DFT results

r2SCAN gives V4AuC2S (P-6m2) a resistivity times mean free path along worst axis of 21.1 ×10⁻¹⁶ Ω m².
r2SCAN predicts that Ta2Co3Au2 (R-3m) has a resistivity times mean free path along worst axis of 19.2 ×10⁻¹⁶ Ω m² and a spin polarisation of current of 18 %.
r²SCAN+rVV10 gives Ag3ReBr2Cl6 (C2/m) a resistivity times mean free path along worst axis of 232 ×10⁻¹⁶ Ω m² and a spin polarisation of current of 100 %.
r2SCAN gives ScMnGa (Imma) a resistivity times mean free path along worst axis of 16.0 ×10⁻¹⁶ Ω m².
r2SCAN predicts that ordered YIn0.75Ga0.25 (P4/mmm) has a resistivity times mean free path along worst axis of 32.5 ×10⁻¹⁶ Ω m².
r2SCAN gives BiSc6Se5 (C2/m) a resistivity times mean free path along worst axis of 25.4 ×10⁻¹⁶ Ω m².
r2SCAN gives Y3Cu4Ga4 (Immm) a resistivity times mean free path along worst axis of 16.0 ×10⁻¹⁶ Ω m².
r2SCAN gives Ni8PtAs2 (Cm) a resistivity times mean free path along worst axis of 24.4 ×10⁻¹⁶ Ω m².
r2SCAN gives Mg3Cu2 (P-3m1) a resistivity times mean free path along worst axis of 9.17 ×10⁻¹⁶ Ω m².
r2SCAN gives Ru2Zn3Sn2 (Pnma) a resistivity times mean free path along worst axis of 117 ×10⁻¹⁶ Ω m².
r2SCAN gives TaPt2Zn2 (Cmmm) a resistivity times mean free path along worst axis of 40.7 ×10⁻¹⁶ Ω m².
r2SCAN gives YAgSi (Pnma) a resistivity times mean free path along worst axis of 214 ×10⁻¹⁶ Ω m².
r2SCAN gives La2Ir3Ge (R-3m) a resistivity times mean free path along worst axis of 16.0 ×10⁻¹⁶ Ω m².
r2SCAN gives La4Sn2Bi (I-42d) a resistivity times mean free path along worst axis of 53.1 ×10⁻¹⁶ Ω m² and a spin polarisation of current of 63 %.
r2SCAN gives YPd4CuSn2 (R-3m) a resistivity times mean free path along worst axis of 21.2 ×10⁻¹⁶ Ω m².
r2SCAN gives Hf5Co4In (P4/mmm) a resistivity times mean free path along worst axis of 340 ×10⁻¹⁶ Ω m².
r2SCAN predicts that SrZn11Al (C2/m) has a resistivity times mean free path along worst axis of 21.5 ×10⁻¹⁶ Ω m².
r2SCAN predicts that Ba2Pt4Ge3Sb (P-4m2) has a resistivity times mean free path along worst axis of 70.0 ×10⁻¹⁶ Ω m².
r2SCAN gives Ti2Zn2In (Cmmm) a resistivity times mean free path along worst axis of 69.1 ×10⁻¹⁶ Ω m².
r²SCAN+rVV10 gives C8H4Cl2S8 (C2/m) a resistivity times mean free path along worst axis of 537 ×10⁻¹⁶ Ω m².
r2SCAN gives Sc2AgAu3 (P4mm) a resistivity times mean free path along worst axis of 25.4 ×10⁻¹⁶ Ω m².
r2SCAN predicts that ScHfNi10 (Pmmm) has a resistivity times mean free path along worst axis of 13.2 ×10⁻¹⁶ Ω m² and a spin polarisation of current of 10 %.
r²SCAN+rVV10 gives Na3CrV2Te6 (C2/m) a resistivity times mean free path along worst axis of 361 ×10⁻¹⁶ Ω m² and a spin polarisation of current of -8 %.
r2SCAN predicts that Ba2Zn3AlSn4 (P-4m2) has a resistivity times mean free path along worst axis of 395 ×10⁻¹⁶ Ω m².